DFT results

AlNb₂Ru₂ in C2/m
functional: r2SCAN
remark: doubtful: a label or description may not fit the structure that was computed
lattice parameter along the a axis: 8.234 Å

Al₃Ti, (111) film, approximately 11 Å thick, with Ir on the outermost Al sites
functional: PBEsol+DMFT
largest paramagnetic-state d-shell local moment at long times: 0.290 μB
largest instantaneous d-electron local moment: 1.666 μB
quasi-particle mass in units of the bare band mass: 1.131

Ni₂SnY₂, (100) film, ca. 7 Å thick, in the ordered crystal's own setting
functional: PBEsol
lattice parameter along the a axis: 3.620 Å
length of lattice vector b: 7.269 Å
mean nearest-neighbour distance: 2.599 Å
out-of-plane distance between the outermost atoms: 5.926 Å

Mg₆Y₂Zr in P6/mmm
functional: r2SCAN+rVV10
average DOS within approximately ±0.2 eV of the Fermi level: 0.879 states/eV per atom

SrRuTeO6 in P312
functional: r2SCAN
computed HOMO-LUMO gap: 0.407 eV

AlCoIrMn in F-43m
functional: r2SCAN
remark: without LO-TO splitting
highest Γ-point phonon frequency: 333 cm⁻¹

Ga2Al3AsSb4 in Cm
functional: r2SCAN
m_h* (harmonic average over directions): 0.155 m0

Bi₂CoHf₃ScZr₂ in Ama2
functional: r2SCAN
average DOS within approximately ±0.4 eV of the Fermi level: 0.814 states/eV per atom
ΔH_mix relative to Hf₄Zr₂CoBi₂ (Amm2) and Zr₂Sc₄CoBi₂ (Amm2): 22.17 meV atom⁻¹

Zr2Pt2Ga in C2/c, (100) surface, 13.3 Å film
functional: HSEsol
computed E_gap: 0.0 eV

WCrB in Immm, neutral W vacancy, 30-atom cell, from the pure elements
functional: PET-OMat-S (machine-learned potential)
defect formation enthalpy ΔH_f: 4.0 eV

La3Zn8In3 in C2/m
functional: r2SCAN
average DOS within approximately ±0.4 eV of the Fermi level: 0.484 states/eV per atom

Ir₃Rh(100) surface in I4/mmm, 5.7 Å thick film
functional: BEEF-vdW
workfunction: 5.5 eV

Sc2Mo2C3 in C2/m, (001) surface, 10.3 Å film
functional: LDA
remark: doubtful: it includes the strain energy of another functional's geometry
surface energy: 2.4 J m-2

BaO₃RhSr(100) surface in C2/m, 19.6 Å thick film
functional: MACE-MPA-0 (machine-learned potential)
surface energy: 0.5 J m-2

LiNaRaSe₄Sn in I-4
functional: PBEsol
crystal density: 5.039 g/cm^3
mean nearest-neighbour distance: 2.699 Å
lattice parameter along the a axis: 7.348 Å
c-axis lattice parameter: 8.430 Å
Li–neighbour distance averaged over the 4 closest atoms: 2.571 Å
Na–neighbour distance averaged over the 4 closest atoms: 2.892 Å

C₂NiPu(010) surface in Amm2, 6.8 Å thick film
functional: rVV10
average DOS within approximately ±0.2 eV of the Fermi level: 1.540 states/eV per atom
spin polarization around the Fermi energy: 72.57 %
largest on-site spin moment: 4.849 μB

NiCo2Se4 in I41/amd, P substituting for Se, 1 in 16
functional: r2SCAN+rVV10+SOC
remark: doubtful: it includes the strain energy of another functional's geometry
substitutional energy: 0.5 eV

TaW₅ in C2/m
functional: r2SCAN
lattice parameter along the a axis: 10.09 Å
length of lattice vector b: 3.186 Å
c-axis lattice parameter: 6.374 Å
crystal density: 18.81 g/cm^3
mean nearest-neighbour distance: 2.743 Å
lattice angle β of the conventional cell: 108.5 deg

ordered ZrS₁.₂₅Se₀.₂₅Te₀.₅ in Pm, Br_S defect (site 5 of 5), substituted fraction x = 1/15
functional: rVV10
substitutional energy: 0.1 eV

AsMnORh in P4/nmm, N_O defect, substituted fraction x = 1/8
functional: PBEsol+DMFT
largest paramagnetic-state d-shell local moment at long times: 4.644 μB
largest instantaneous d-electron local moment: 4.681 μB

AgAs₂AuCa₂(11-20) surface in P-6m2, 4.4 Å thick film
functional: HSE06
computed E_gap: 1.1 eV

alpha-UO3 in P-3m1, (10-10) surface, 19.5 Å film
functional: PBEsol+U
conduction band minimum below the vacuum level: 5.3 eV

Ti8In2N4SeS in Imm2
functional: HSE06
computed E_gap: 0.0 eV

CoNb₂Ru₅Ta₂ in Cm
functional: r2SCAN
average DOS within approximately ±0.4 eV of the Fermi level: 0.563 states/eV per atom
ΔH_mix relative to Nb₄Ru₅Co (C2/m) and Ta₄Ru₅Co (C2/m): 0.585 meV atom⁻¹